Computed values

Compound & Symmetry & Case & Functional & Volume [Å³/atom] \\
\hline
orthorhombic MgGeO$_2$ & Amm2, #38 & under 15 GPa pressure & LDA & 10.1 \\